Q: What does r2SCAN meta-GGA give for CsTlBr2 [R-3m]?
A: The lattice constant a is 4.947 angstrom and the c lattice constant is 24.17 angstrom.

Task: estimate the DFT (PBEsol) result for TiNb2(001) [Cmcm] (7.1 Å thick film).
Answer: E_vac − EF 4.75 eV

Q: What does rVV10 give for CaOCl [C2/m]?
A: The atomic volume is 19.5 A^3/atom.

Q: What does DFT (PBEsol) give for YCu2P2 [P4/nmm]?
A: The atomic volume is 15.2 A^3/atom.

Task: estimate the r²SCAN+D3(BJ) result for aluminium monosulfide [C2/m] (remark: doubtful).
Answer: c lattice constant 9.543 angstrom and ∠(a, c) of the conventional cell 107.1 °

Q: What does r2SCAN meta-GGA give for NiZn2O4 [Imma]?
A: The lattice constant a is 5.752 angstrom, the b is 5.778 angstrom and the c lattice constant is 8.512 angstrom.

Task: estimate the AM05 result for trimanganese dinitride(0001) [R-3c] (9.1 Å thick film).
Answer: net magnetic moment μ 1.11 μB per atom

Task: estimate the DFT (PBEsol) result for KLi2AsBr6(11-20) [R-3] (6.7 Å thick film).
Answer: ionization potential (IP) 6.83 eV

Task: estimate the DFT-LDA result for a neutral S vacancy (site 5 of 6) in TiMo3S6Te2 [P1] (24-atom cell).
Answer: DOS near EF (about ±0.4 eV) 0.547 states/eV per atom

Task: estimate the HSE06 hybrid DFT result for a neutral S vacancy (site 7 of 7) in Nb3MoS7Se [R3m] (36-atom cell, from the pure elements) (remark: doubtful: it includes the strain energy of another functional's geometry).
Answer: energy of formation 2.00 eV

Task: estimate the r2SCAN meta-GGA result for the V_Co[0] defect in Ti4CoPd [P4/mmm] (24 atoms per supercell).
Answer: mean outward NN displacement Δr around the defect -0.046 angstrom and largest displacement of a host atom 0.068 angstrom

Task: estimate the r²SCAN+D3(BJ)-ATM result for Sn substituting for Nb in BiNbO4 [C2/c] (1 in 4).
Answer: energy of substitution 5.81 eV